diamond cubic silicon, germanium interstitial (Ge(i)), N↑ − N↓ equivalent to 1 μB at q = +1 and 0 μB at q = 0, higher-lying local minimum at q = +1 by HISS + one-dimensional multiphonon theory with HSE06 coupling (remark: one charge is never the lowest (negative U); from an extrapolated curve; other routes probably dominate; such values missed their lab check badly, and real capture can be far faster) -> σn(T = 300 K) for direct multiphonon capture of an electron at a defect of charge +1 1.4e-19 cm²
wurtzite gallium(III) nitride, substitutional rhodium impurity at the gallium site (RhGa), net spin moment: 1 μB for charge +1, 2 μB for charge 0 by DD-r2SCAN + one-dimensional multiphonon theory with HSE06 coupling (remark: from an extrapolated curve; other routes probably dominate; such values missed their lab check badly, and real capture can be far faster) -> σn(T = 300 K) for direct multiphonon capture of an electron at a defect of charge +1 2e-21 cm²
4H-SiC [P63mc], F on C's site next to a vacancy of Si, on the hexagonal site of C and the quasi-cubic site of Si, net spin 0 μB at charge -1 and 1 μB at charge -2, in a metastable form at charge -2 by r2SCAN + one-dimensional multiphonon theory with HSE06 coupling (remark: a lower electronic state was found; such values missed their lab check badly, and real capture can be far faster) -> σn(T = 300 K) for direct multiphonon capture of an electron at a defect of charge -1 3.2e-17 cm²
monoclinic hafnia, substitutional sulfur impurity at the oxygen site (SO), O site in a shell of 3 Hf, mean radius 2.08 Å, charge states +1 and 0 with net moments of 1 μB and 0 μB respectively by r2SCAN + one-dimensional multiphonon theory with HSE06 coupling (remark: it has rearranged away from the named sites; one charge is never the lowest (negative U); other routes probably dominate; such values missed their lab check badly, and real capture can be far faster) -> σn(T = 300 K) for direct multiphonon capture of an electron at a defect of charge +1 1.1e-23 cm²
InGaZnO4 (IGZO) [P2/m, monoclinic], substitutional tin impurity at the indium site paired with the oxygen vacancy (SnIn–VO), ordered-cation model, In site coordinated by 6 O at 2.19 Å on average and O site by 3 In and 1 Zn at 2.12 Å on average, total magnetization 1 μB (q = +2) and 0 μB (q = +1) by HISS + one-dimensional multiphonon theory with HSE06 coupling (remark: one charge is never the lowest (negative U); the pair isn't bound at some charges; near or past the s-wave limit, so it only shows fast capture; such values missed their lab check badly, and real capture can be far faster) -> σn(T = 300 K) for direct multiphonon capture of an electron at a defect of charge +2 1.3e-12 cm²
beta-silicon nitride, nitrogen vacancy (VN), N site in a shell of 3 Si, mean radius 1.74 Å, charge states -2 and -3 with net moments of 1 μB and 0 μB respectively by HSE06 + one-dimensional multiphonon theory (remark: the repulsion is overstated; such values missed their lab check badly, and real capture can be far faster) -> σn(T = 300 K) for direct multiphonon capture of an electron at a defect of charge -2 8.7e-22 cm², σn(T = 150 K) for direct multiphonon capture of an electron at a defect of charge -2 1.7e-23 cm², σn(T = 450 K) for direct multiphonon capture of an electron at a defect of charge -2 6.3e-21 cm², direct multiphonon electron capture coefficient at 300 K for the defect in charge state -2 1.2e-14 cm³/s, local Arrhenius activation energy of the electron-capture cross-section σn at about 300 K, trap charge -2 before capture 0.14 eV